Y2MgRe3 (space group P6_3/mmc) was studied in r2SCAN, where its magnetic moment equals 0.0 Bohr magnetons per atom.
Within HSE06, BaSb2Te4 (space group Pnma) is found to have a theoretical band-gap energy of 0.8 eV.
Ag3Ga3Te2O12 (space group Ia-3d) was studied in HSE06, where its theoretical smallest direct band-gap energy Eg,dir equals 1.73 eV and its theoretical band gap with SOC equals 1.65 eV.
Within r2SCAN+U, Al3VO6 (space group R-3) is found to have a bulk modulus B of 248 GPa.
Within HSE06, Ca3SnO (space group R-3m) is found to have a magnetic moment of 0.0 Bohr magnetons per atom.
The (10-17) surface of NaBiTeS (space group R3m) was studied in r2SCAN+rVV10, where its surface formation energy equals 0.5 J/m^2.
NiPt3Si2 (space group P-4m2) was studied in r2SCAN, where its magnetic moment equals 0.0 Bohr magnetons per atom.
Within PBEsol, CaLa2O2 (space group I4/mmm) (remark: the magnetic order is undecided) is found to have a magnetic moment of 0.0 Bohr magnetons per atom.
Nb7S12F (space group P31m) was studied in r2SCAN+rVV10, where its shear modulus equals 20 GPa and its Young's modulus E equals 49 GPa.
Within HSE06, CuHg2PCl2 (space group I4_1/amd) is found to have a cell volume per atom of 29 Å³/atom.
Pt5AgP (space group P4/mmm) was studied in r2SCAN, where its mass density equals 17.04 g/cm³, its energy above the convex hull of competing phases equals 22 meV atom⁻¹, its atomisation energy per atom equals 5.17 eV/atom and its total density of states (TDOS) at EF equals 0.72 per eV per atom.
Within r2SCAN+rVV10, the (130) surface of Na5WSbSe8 (space group C2) is found to have a surface formation energy of 0.3 J/m^2.